Calculated properties

HSE06 hybrid DFT predicts that TiNiCuAl in P-3m1 has a computed bandgap of 0.00 eV.